Computed values

DFT (PBEsol) predicts that a (010) slab of PdSi2Ti (Pmc21) (slab thickness = 9.5 Å) has a density of states N(E) averaged over approximately E_F ± 0.2 eV of 0.551 states/eV per atom.
DFT (PBE) gives the (100) surface of NbTiO4 (I-4m2) (7.8 Å film) (remark: doubtful) a density of states N(E) averaged over approximately E_F ± 0.2 eV of 0.174 states/eV per atom.
r2SCAN meta-GGA predicts that a (101) slab of LaMn2Si2 (I4/mmm) (slab thickness = 11.1 Å) has a density of states N(E) averaged over approximately E_F ± 0.2 eV of 0.676 states/eV per atom, a spin polarisation of the electronic states near the Fermi level of -18.21 % and a largest atomic spin magnetic moment of 3.300 μ_B.
DFT (PBEsol) gives PtSn4 (Ccce) a density of states N(E) averaged over approximately E_F ± 0.2 eV of 0.343 states/eV per atom.
DFT (PBE) predicts that a (100) slab of GeHfSi3Ti (C2) (slab thickness = 8.6 Å) (remark: doubtful) has a density of states N(E) averaged over approximately E_F ± 0.2 eV of 0.441 states/eV per atom.
DFT-LDA gives a (110) film of TiFe (about 8 Å thick, with Os for the outermost Fe) a density of states N(E) averaged over approximately E_F ± 0.2 eV of 0.864 states/eV per atom.
r2SCAN meta-GGA gives a (100) slab of Fe2Si2Y (I4/mmm) (slab thickness = 9.8 Å) (remark: doubtful) a density of states N(E) averaged over approximately E_F ± 0.2 eV of 0.946 states/eV per atom.
r2SCAN meta-GGA predicts that a (001) slab of tetragonal tungsten silicide (I4/mmm) (slab thickness = 7.8 Å) has a density of states N(E) averaged over approximately E_F ± 0.2 eV of 0.462 states/eV per atom.
r2SCAN meta-GGA gives SbSe3 (P4/mmm) a density of states N(E) averaged over approximately E_F ± 0.2 eV of 0.532 states/eV per atom.
vdW-DF-cx predicts that ordered NiGe0.5Si0.5 (Pmm2) has a density of states N(E) averaged over approximately E_F ± 0.2 eV of 0.321 states/eV per atom and an average v_F of 5.745 10⁵ m/s.
DFT (PBE) gives a (010) slab of ordered WGe0.5Si1.5 (Amm2) (slab thickness = 9.1 Å) (remark: doubtful) a density of states N(E) averaged over approximately E_F ± 0.2 eV of 0.473 states/eV per atom.
WC gives the (110) surface of PtNiSi2 (P4mm) (9.2 Å film) a density of states N(E) averaged over approximately E_F ± 0.2 eV of 0.227 states/eV per atom.
r2SCAN meta-GGA predicts that the (010) surface of AuCuSn2 (Imm2) (10.7 Å film) has a density of states N(E) averaged over approximately E_F ± 0.2 eV of 0.494 states/eV per atom.
DFT (PBE) gives a (10-10) slab of indium(II) telluride (InTe) (P63/mmc) (slab thickness = 15.0 Å) (remark: doubtful) a density of states N(E) averaged over approximately E_F ± 0.2 eV of 0.356 states/eV per atom.
BLYP predicts that Si4TiV (Amm2) has a density of states N(E) averaged over approximately E_F ± 0.2 eV of 0.514 states/eV per atom.
DFT (PBEsol) gives a (001) slab of CN2Nb3 (Immm) (slab thickness = 9.5 Å) a density of states N(E) averaged over approximately E_F ± 0.2 eV of 0.475 states/eV per atom.